Simulation summary

## rhombohedral Pb<sub>2</sub>GeSn (space group R3m)
PBE results
bulk modulus: 33 GPa

## Mo9PtCoCu (space group P4mm)
MACE-MPA-0 (machine-learned potential) results
bulk modulus: 238 GPa

## monoclinic Sr<sub>4</sub>RhTaO<sub>8</sub> (space group C2/m)
PBEsol results
bulk modulus: 139 GPa

## HgGeO3 (space group C2/m)
SevenNet-0 (machine-learned potential) results
remark: doubtful: it relaxed to a cell whose proportions differ from the given one's by over 8%
bulk modulus: 100 GPa